Simulation summary

Within GGA-PBEsol, Hf4Mo2BN [P-3m1] is found to have a D(E) averaged from about 0.2 eV below to about 0.2 eV above EF of 0.925 states/eV per atom. CsCl-type rhodium aluminide was studied in GGA-PBE, where its D(E) averaged from about 0.2 eV below to about 0.2 eV above EF equals 0.273 states/eV per atom and its average Fermi velocity equals 5.041 10⁵ m/s. ordered Mn2Ga0.5Al0.5P2 [C2/m, No. 12] was studied in GGA-PBEsol, where its D(E) averaged from about 0.2 eV below to about 0.2 eV above EF equals 0.884 states/eV per atom, its degree of spin polarisation around EF equals -30.78 % and its largest local spin magnetic moment μ_spin equals 0.444 μB. NiNbGe2Si2 [C2, No. 5] (at 5 GPa) was studied in GGA-PBE, where its D(E) averaged from about 0.2 eV below to about 0.2 eV above EF equals 0.674 states/eV per atom. NbVCSi [R3m, No. 160] (-1% biaxial strain in the (0001) plane) was studied in GGA-PBE, where its D(E) averaged from about 0.2 eV below to about 0.2 eV above EF equals 0.931 states/eV per atom, its average Fermi velocity equals 3.371 10⁵ m/s, its strain energy equals 2.209 meV atom⁻¹ and its mean in-plane stress (negative in compression) equals -2.443 GPa. Within revPBE, AlAgPtCo [F-43m, No. 216] (remark: doubtful) is found to have a D(E) averaged from about 0.2 eV below to about 0.2 eV above EF of 0.970 states/eV per atom and a largest local spin magnetic moment μ_spin of 1.423 μB. PtPd2 [Cmcm, No. 63] (at 8 GPa) was studied in GGA-PBE, where its D(E) averaged from about 0.2 eV below to about 0.2 eV above EF equals 1.776 states/eV per atom. Within GGA-PBE, Ga4AlBi5 [I-4] (remark: doubtful) is found to have a D(E) averaged from about 0.2 eV below to about 0.2 eV above EF of 0.053 states/eV per atom. PbRbCsBrI5 [Imm2, No. 44] was studied in GGA-PBEsol (remark: doubtful), where its D(E) averaged from about 0.2 eV below to about 0.2 eV above EF equals 0.363 states/eV per atom. Within GGA-PBEsol, hexagonal molybdenum phosphide (-0.8% uniaxial strain along [0001]) is found to have a D(E) averaged from about 0.2 eV below to about 0.2 eV above EF of 0.392 states/eV per atom, an average Fermi velocity of 6.215 10⁵ m/s, a strain energy of 1.228 meV atom⁻¹ and a uniaxial normal stress (compression negative) of -3.344 GPa. Within LAK, NiHgO2 [R-3m, No. 166] is found to have a D(E) averaged from about 0.2 eV below to about 0.2 eV above EF of 0.543 states/eV per atom and an average Fermi velocity of 2.981 10⁵ m/s. Zn3LaC2 [P6/mmm, No. 191] was studied in revPBE (remark: doubtful), where its D(E) averaged from about 0.2 eV below to about 0.2 eV above EF equals 0.381 states/eV per atom.